First-principles data

Calculations on C32H30Cu2N6O6 [P-1, #2] with r2SCAN+rVV10 yield a stiffness coefficient c44 of 16.5 GPa, a stiffness coefficient c55 of 6.8 GPa, a stiffness coefficient c66 of 6.2 GPa, a stiffness coefficient c14 of 0.7 GPa, a stiffness coefficient c15 of -0.3 GPa and a stiffness coefficient c16 of 1.4 GPa.